| compound | symmetry | system | functional | remark | result |
|---|---|---|---|---|---|
| CoPd4In3 | P2/m | -0.8% biaxial strain in the (001) plane | r2SCAN meta-GGA | - | density of states within about 0.4 eV of the Fermi level 0.388 states/eV per atom; largest spin moment on one atom 1.962 μB; energy relative to the unstrained cell 1.197 meV/atom; mean in-plane stress, positive in tension -1.364 GPa |
| NbSn₂PtS₈ | P2/m, no. 10 | - | r2SCAN+rVV10 | - | density of states within about 0.4 eV of the Fermi level 0.239 states/eV per atom |
| ZrNbIr₁₀ | C2/m, no. 12 | - | GGA-PBEsol | - | density of states within about 0.4 eV of the Fermi level 0.759 states/eV per atom; shear modulus (Hill average) 200.9 GPa; Young's modulus (Hill average) 502.3 GPa; Poisson's ratio (Hill average) 0.250; longitudinal speed of sound in a polycrystal 5.508 km/s; transverse speed of sound in a polycrystal 3.180 km/s |
| SrPt₄O₈ | R3̄m, no. 166 | - | r2SCAN meta-GGA | doubtful: the cells may be in different spin or electronic states, so their differences needn't come from the stated change | density of states within about 0.4 eV of the Fermi level 0.685 states/eV per atom |
| In₄SiS₃ | Cmmm, no. 65 | - | r2SCAN+D4 | - | density of states within about 0.4 eV of the Fermi level 0.278 states/eV per atom; energy relative to the I4/mmm order 33.87 meV/atom |
| Y2Cu4As5 | I4/mmm | -0.8% uniaxial strain along [110] | r2SCAN meta-GGA | - | density of states within about 0.4 eV of the Fermi level 0.300 states/eV per atom; energy relative to the unstrained cell 0.433 meV/atom; uniaxial stress, positive in tension -0.973 GPa |
| Au6Sn2Bi3Sb | Amm2 | +1.6% uniaxial strain along [001], other dimensions held | HSE06 hybrid DFT | - | density of states within about 0.4 eV of the Fermi level 0.346 states/eV per atom; energy relative to the unstrained cell 2.073 meV/atom; uniaxial stress, positive in tension 1.690 GPa |
| IrSnTe₄ | C2/m, no. 12 | - | GGA-PBEsol | - | density of states within about 0.4 eV of the Fermi level 0.416 states/eV per atom |
| RbRaF₆ | P3̄, no. 147 | - | HSE06 hybrid DFT | doubtful: the cells may differ in a second way, such as a distortion that only some of them made, so their differences needn't come from the stated change | density of states within about 0.4 eV of the Fermi level 0.567 states/eV per atom |
| Ti₂NbMoS₈ | Pmm2, no. 25 | +2% [100] uniaxial strain | optB88-vdW | - | density of states within about 0.4 eV of the Fermi level 0.514 states/eV per atom |
| Zr2Co2GeSb | I-42d | - | WC | - | density of states within about 0.4 eV of the Fermi level 1.187 states/eV per atom |
| Cu8InSn2 | C2/m | - | r2SCAN meta-GGA | - | density of states within about 0.4 eV of the Fermi level 0.282 states/eV per atom |